compound  case  theory  remark  result
chlorine-passivated silicon (001) 2×1 surface having SB steps with rebonded edge atoms  reaction PH3(g) + Cl* → PH2* + HCl(g) (exchange with a surface group; the two bonds swap partners) at a surface Si atom that is rebonded to a step, 4.73 nm² cell  RPBE//r²SCAN+rVV10  not checked against measurements; a higher saddle may lie on the way; the saddle covers only a later part of the step; the saddle covers only part of the step  reverse barrier height with respect to the products in their adsorbed state 0.15 eV
clean m-HfO₂(1̄11)  ligand transfer O* + GeF4 → O-GeF3* + F*, which hands F to a top Hf atom (originally bonded to 6 O), 1.31 nm² cell  rev-vdW-DF2//r²SCAN+rVV10  not checked against measurements; a higher saddle may lie on the way; the saddle covers only a later part of the step; the saddle covers only part of the step  E_a,rev 0.00 eV
amorphous Si3N4 with 4.3 F and 4.3 NH per nm²  etch step (*N)SiF3 + Cl(g) → *N• + SiClF3(g) (Cl• breaking the last Si-N back bond, from the Si side; once the site has reacted with 2 HF), at a site where one Si atom starts bonded to F at 1.57, F at 1.58, F at 1.58, N at 1.67 Å, 1.16 nm² cell  HSE06-D3(BJ)//r²SCAN+rVV10  this method missed its lab check on barriers; a higher saddle may lie on the way; its edge-sharing tetrahedra may be unusually reactive; one patch of a glass that a learned potential made; one site of one small amorphous model; semilocal DFT tends to lower or remove radicals' barriers; the product is barely a minimum; the surface is metastable, as it has a lower form  energy barrier of the back reaction from the adsorbed products 0.01 eV
amorphous SiO2 with 4.1 OH per nm²  etch step (*O)2Si(OH)2 + H2O(g) + H2O(g) → (*O)Si(OH)3 + *OH + H2O(g) (H2O breaking the Si-O back bond, with a second H2O as the proton's relay), at a site where one Si atom starts bonded to O at 1.60, O at 1.63, O at 1.64, O at 1.64 Å, 1.45 nm² cell  ωB97M-V//r²SCAN+rVV10  r2SCAN+rVV10 missed its lab check on barriers; a higher saddle may lie on the way; one patch of a glass that a learned potential made; one site of one small amorphous model; the surface is metastable, as it has a lower form  energy barrier of the back reaction from the adsorbed products 0.85 eV